Calculated properties

A15 Ti₃Ir (Pm3̄n) / GGA-PBE / net magnetization 0.00 μB/atom
palladium (Fm3̄m) / rev-vdW-DF2 / net magnetization 0.14 μB/atom
W10O29 (P2/m) / r2SCAN0 / net magnetization 0.00 μB/atom
LaNi₁₂B₆ (Cmc2₁) / MS2 / net magnetization 0.00 μB/atom